Mo3Pt5 in P4/mmm
functional: r²SCAN
a-axis lattice constant: 2.745 Å
length of lattice vector c: 16.13 Å
crystal density: 17.25 g/cm^3
mean NN distance: 2.728 Å
shortest Pt nearest-neighbor distance: 2.718 Å

YPdGa in P-62m, -2.4% biaxial strain in the (0001) plane
functional: r²SCAN
a-axis lattice constant: 7.159 Å
length of lattice vector c: 3.931 Å
crystal density: 7.567 g/cm^3
mean NN distance: 2.760 Å
minimum first-shell distance around Y: 2.922 Å
maximum first-shell Y–neighbour separation r_max: 3.233 Å

monoclinic Li2MnZrSe4 in P2/m, #10, ISPIN = 1
functional: r²SCAN
a-axis lattice constant: 6.247 Å
b lattice parameter: 3.744 Å
length of lattice vector c: 6.775 Å
crystal density: 5.259 g/cm^3
mean NN distance: 2.593 Å

tetragonal Ti8AgPdZn2 in I4/mmm, #139, uniaxial [001] strain of -0.5%
functional: r²SCAN
a-axis lattice constant: 4.241 Å
length of lattice vector c: 21.71 Å
crystal density: 6.190 g/cm^3
mean NN distance: 2.772 Å
minimum first-shell distance around Ag: 2.825 Å
maximum first-shell Ag–neighbour separation r_max: 2.999 Å

triclinic Hg3GeO4 in P1, #1, (100) biaxial strain, ε = -1.5%
functional: r2SCAN+D3(BJ)
a-axis lattice constant: 5.287 Å
b lattice parameter: 5.439 Å
length of lattice vector c: 5.632 Å
crystal density: 9.000 g/cm^3
mean NN distance: 1.894 Å
minimum first-shell distance around Ge: 1.737 Å

In3AsSb2 in P-3m1, +1.6% uniaxial strain along [0001]
functional: r²SCAN
a-axis lattice constant: 4.145 Å
length of lattice vector c: 21.46 Å
crystal density: 6.895 g/cm^3
mean NN distance: 2.947 Å
minimum first-shell distance around Sb: 3.008 Å
maximum first-shell Sb–neighbour separation r_max: 3.114 Å

rhombohedral Sc8Ge4P in R-3m, #166, under 5 GPa pressure
functional: PBEsol
a-axis lattice constant: 6.792 Å
length of lattice vector c: 19.47 Å
crystal density: 4.362 g/cm^3
mean NN distance: 2.576 Å
average P-site bond length (6 nearest neighbors): 2.467 Å

Ir2NiCuAl2 in P4mm, -3.6% uniaxial strain along [110]
functional: r²SCAN
a-axis lattice constant: 2.920 Å
length of lattice vector c: 17.64 Å
crystal density: 12.39 g/cm^3
mean NN distance: 2.473 Å
minimum first-shell distance around Ni: 2.403 Å
maximum first-shell Ni–neighbour separation r_max: 2.920 Å

Sc2Ti2O7 in Fd-3m, at 16 GPa
functional: HSE06
a-axis lattice constant: 9.577 Å
crystal density: 4.502 g/cm^3
mean NN distance: 1.943 Å
minimum first-shell distance around Sc: 2.073 Å
maximum first-shell Sc–neighbour separation r_max: 2.291 Å
dilatation ΔV/V: -6.350 %

Hf3TiFe8 in R3m, -1.5% biaxial strain in the (10-10) plane
functional: PBEsol
remark: doubtful
a-axis lattice constant: 4.855 Å
length of lattice vector c: 23.30 Å
crystal density: 10.94 g/cm^3
mean NN distance: 2.506 Å
minimum first-shell distance around Hf: 2.741 Å
maximum first-shell Hf–neighbour separation r_max: 2.985 Å

MnCo5Ga2 in I4/mmm
functional: PBEsol
a-axis lattice constant: 4.001 Å
length of lattice vector c: 11.21 Å
crystal density: 9.051 g/cm^3
mean NN distance: 2.430 Å

body-centered cubic V, uniaxial [111] strain of +0.75%
functional: r²SCAN
a-axis lattice constant: 2.984 Å
crystal density: 6.368 g/cm^3
mean NN distance: 2.578 Å
minimum first-shell distance around V: 2.578 Å
maximum first-shell V–neighbour separation r_max: 2.603 Å
mean transverse normal strain: -0.344 %
measured: unstrained V (Im-3m): density = 6 g/cm³ (298 K); unstrained V (cI2, Im-3m): a = 3.028 Å